{"compound": "InGa3Al2P6", "space_group": "P3m1", "method": "PBEsol", "crystallographic density Dx [g/cc]": 3.707, "mean distance to the closest neighbouring atom [Å]": 2.369, "lattice parameter a [Å]": 3.902, "c [Å]": 19.15, "avg. NN distance at the P site (4 neighbors) [Å]": 2.392}